First-principles data

Calculations on BaPd₂Hg₂ (I4/mmm, #139) with r2SCAN yield a density ρ of 10.13 g/cm3, an energy relative to the most stable decomposition products of 66 meV/atom, an atomisation energy per atom of 2.72 eV per atom and an electronic density of states at the Fermi level N(EF) of 0.32 per eV per atom. With r2SCAN, we obtain for KCa₄Ni₄Ru₈P₁₂ (Cmmm, #65) a density ρ of 5.28 g/cm3, an energy relative to the most stable decomposition products of 41 meV/atom, an atomisation energy per atom of 4.96 eV per atom and an electronic density of states at the Fermi level N(EF) of 0.36 per eV per atom. With r2SCAN, we obtain for α-MoSi2 (I4/mmm) a density ρ of 6.30 g/cm3, an energy relative to the most stable decomposition products of -149 meV/atom, an atomisation energy per atom of 5.46 eV per atom and an electronic density of states at the Fermi level N(EF) of 0.07 per eV per atom. When it is measured, the density is 6.24 g/cm³ (C11, tetragonal, X-ray). Calculations on ordered Sn₀.₅Ge₀.₂₅Si₀.₂₅ (I-42d, #122) with r2SCAN yield a density ρ of 5.02 g/cm3, an energy relative to the most stable decomposition products of 91 meV/atom and an atomisation energy per atom of 3.68 eV per atom. With r2SCAN+rVV10, we obtain for DyOCl (P4/nmm, #129) a density ρ of 7.19 g/cm3 and an energy relative to the most stable decomposition products of -122 meV/atom. With r2SCAN, we obtain for MgTe (Pm-3n, #223) a density ρ of 3.01 g/cm3, an energy relative to the most stable decomposition products of 112 meV/atom and an atomisation energy per atom of 2.94 eV per atom. Experimentally, MgTe (phase not stated) has a cohesive energy of 571 kJ/mol (heats of formation). Experimentally, MgTe (wurtzite, P63mc) has a density of 3.85 g/cm³. Calculations on YCuMg2S4 (Cmcm) with r2SCAN yield a density ρ of 3.73 g/cm3 and an atomisation energy per atom of 4.49 eV per atom. With r2SCAN, we obtain for Ta₁₇Sb₃Se₄ (Cmm2, #35) a density ρ of 13.42 g/cm3, an energy relative to the most stable decomposition products of 121 meV/atom, an atomisation energy per atom of 6.61 eV per atom and an electronic density of states at the Fermi level N(EF) of 0.42 per eV per atom. With r2SCAN, we obtain for Zn₄Ti₃Ge₃O₁₆ (P-1, #2) a density ρ of 5.15 g/cm3, an energy relative to the most stable decomposition products of 62 meV/atom and an atomisation energy per atom of 5.21 eV per atom. Calculations on V₂Mo₃O₁₂ (Pca2₁, #29) with r2SCAN+U yield a density ρ of 3.46 g/cm3 and an energy relative to the most stable decomposition products of 33 meV/atom. With r2SCAN, we obtain for SrTe₂O₇ (P3₁, #144) a density ρ of 5.52 g/cm3, an energy relative to the most stable decomposition products of 68 meV/atom and an atomisation energy per atom of 4.10 eV per atom. Calculations on NbPtAl (Cmcm, #63) with r2SCAN yield a density ρ of 11.10 g/cm3, an energy relative to the most stable decomposition products of 38 meV/atom, an atomisation energy per atom of 6.01 eV per atom and an electronic density of states at the Fermi level N(EF) of 0.54 per eV per atom.